Hf3N4Zr in #194; the bands' velocities (r2SCAN, with PBEsol's spin-orbit correction); plasma energy in r2SCAN, with any correction for spin-orbit coupling: 3.94 eV
Zn2I3Br3 in C2, (11-1) surface; DFT-r2SCAN; surface energy: 0.1 J/m²
BeGeP2 in Pna21; DFT-HSE06; calculated least direct gap: 1.79 eV
AuBa in #63, (101) surface; DFT-r2SCAN; surface energy: 0.5 J/m²
In3SbTe2 in Immm; DFT-r2SCAN; spin polarisation of the current, negative for the minority spin: 0.00 %; lowest plasma frequency of any direction: 5.26 eV; highest plasma frequency of any direction: 6.17 eV; resistivity times mean free path: 17.9 10⁻¹⁶ Ω m²; resistivity times mean free path, along the best axis: 15.0 10⁻¹⁶ Ω m²; resistivity times mean free path, along the worst axis: 20.7 10⁻¹⁶ Ω m²
BeN3OPSi in #11; DFT-r2SCAN; density: 3.16 g/cm³; energy above competing phases: 59 meV/atom; cohesive energy: 5.60 eV/atom
spinel magnesium cobaltite; DFT-r2SCAN; Debye mean of the sound speeds: 4.45 km/s; highest sound speed in any direction: 8.48 km/s; lowest sound speed in any direction: 3.10 km/s; acoustic impedance of a polycrystal: 41.2 MRayl; least lattice thermal conductivity at 300 K by Cahill's model: 1.47 W/(m K)
BiCuPbTe3 in #62; DFT-HSE06; volume: 31 Å³ per atom
NNa2O5W2 in #123, (201) surface; DFT-r2SCAN; surface energy: 1.2 J/m²
Al2BaPd2 in #129; DFT-r2SCAN; net moment: 0.0 μB per atom
C3TiW3 in #221; DFT-r2SCAN; shear modulus: 228 GPa; Young's modulus: 559 GPa
O5Sc6 in #12, (20-1) surface; DFT-r2SCAN; work function: 3.0 eV